{"compound": "RuNbO4", "space_group": "R-3m", "method": "DFT (r2SCAN)", "lattice constant a [Å]": 3.496, "length of lattice vector c [Å]": 16.75}
{"compound": "K2BaThS4", "space_group": "P2/m", "system": "point defect Nb_Th, on 1 of 4 sublattice sites", "method": "DFT (r2SCAN)", "lattice constant a [Å]": 7.640, "length of lattice vector b [Å]": 4.249, "length of lattice vector c [Å]": 7.731, "mean distance between the dopant and its 6 nearest neighbours [Å]": 2.606, "volume change per atom [%]": -2.775}
{"compound": "WMo3S4Te4", "space_group": "Cm", "system": "point defect P_Te (site 4 of 4), on 1 of 16 sublattice sites", "method": "r2SCAN+D3(BJ)", "lattice constant a [Å]": 27.16, "length of lattice vector b [Å]": 3.348, "length of lattice vector c [Å]": 5.780, "mean distance between the dopant and its 3 nearest neighbours [Å]": 2.425, "volume change per atom [%]": -1.379}
{"compound": "HgZn7S7Te", "space_group": "Pm", "method": "DFT (r2SCAN)", "lattice constant a [Å]": 6.805, "length of lattice vector b [Å]": 3.911, "length of lattice vector c [Å]": 12.85}
{"compound": "Sc2Co3Al", "space_group": "R-3m", "system": "point defect Si_Al, on 1 of 4 sublattice sites", "method": "DFT (r2SCAN)", "lattice constant a [Å]": 5.031, "length of lattice vector c [Å]": 11.33, "mean distance between the dopant and its 6 nearest neighbours [Å]": 2.338, "volume change per atom [%]": -1.126}
{"compound": "CoGa2", "space_group": "Cmcm", "method": "DFT (r2SCAN)", "lattice constant a [Å]": 3.718, "length of lattice vector b [Å]": 12.57, "length of lattice vector c [Å]": 10.36, "crystallographic density D_x [g cm⁻³]": 8.168, "average nearest-neighbour interatomic distance [Å]": 2.434, "shortest nearest-neighbor distance [Å]": 2.351}
{"compound": "Ti5Sn3", "space_group": "P63/mcm", "system": "Hf substituting for Ti (15-fold site), 1 in 20", "method": "DFT (r2SCAN)", "lattice constant a [Å]": 8.042, "length of lattice vector c [Å]": 5.432, "mean distance between the dopant and its 15 nearest neighbours [Å]": 3.233, "volume change per atom [%]": 0.599}
{"compound": "Hf3Zr3ZnBi2", "space_group": "P31m", "system": "point defect P_Bi, on 1 of 12 sublattice sites", "method": "DFT (r2SCAN)", "lattice constant a [Å]": 7.666, "length of lattice vector c [Å]": 3.885, "mean distance between the dopant and its 9 nearest neighbours [Å]": 2.893, "volume change per atom [%]": -1.319}
{"compound": "Rh2NiIn3", "space_group": "P-3m1", "method": "DFT (r2SCAN)", "lattice constant a [Å]": 4.500, "length of lattice vector c [Å]": 11.02, "crystallographic density D_x [g cm⁻³]": 10.47, "average nearest-neighbour interatomic distance [Å]": 2.729, "shortest nearest-neighbor distance [Å]": 2.708}
{"compound": "Mg2Pt4Pd2B", "space_group": "I4/mmm", "method": "DFT (r2SCAN)", "lattice constant a [Å]": 5.653, "length of lattice vector c [Å]": 8.234, "crystallographic density D_x [g cm⁻³]": 13.29, "average nearest-neighbour interatomic distance [Å]": 2.243, "shortest nearest-neighbor distance [Å]": 2.065}
{"compound": "Ru3Rh", "space_group": "P-6m2", "method": "DFT (r2SCAN)", "lattice constant a [Å]": 2.706, "length of lattice vector c [Å]": 25.64}
{"compound": "ZnGeN2", "space_group": "R3m", "method": "DFT (r2SCAN)", "lattice constant a [Å]": 3.184, "length of lattice vector c [Å]": 15.82}
{"compound": "Sc2Pd9Te", "space_group": "P4/mmm", "system": "point defect Se_Te, on 1 of 4 sublattice sites", "method": "DFT (r2SCAN)", "lattice constant a [Å]": 3.979, "length of lattice vector c [Å]": 12.17, "mean distance between the dopant and its 12 nearest neighbours [Å]": 2.931, "volume change per atom [%]": 0.322}
{"compound": "Na2YTlBr6", "space_group": "R3", "system": "point defect Pb_Tl, on 1 of 4 sublattice sites", "method": "hybrid DFT (HSE06)", "lattice constant a [Å]": 7.584, "length of lattice vector c [Å]": 20.70, "volume change per atom [%]": -0.004}
{"compound": "Ru3RhCo3", "space_group": "R3m", "method": "DFT (PBEsol)", "lattice constant a [Å]": 2.603, "length of lattice vector c [Å]": 43.77, "crystallographic density D_x [g cm⁻³]": 11.31, "average nearest-neighbour interatomic distance [Å]": 2.521, "shortest nearest-neighbor distance [Å]": 2.441}
{"compound": "ZrMnGe2", "space_group": "P4/nmm", "method": "DFT (r2SCAN)", "remark": "doubtful: the run may have ended in a false, metastable or unconverged electronic or spin state", "lattice constant a [Å]": 3.755, "length of lattice vector c [Å]": 9.535}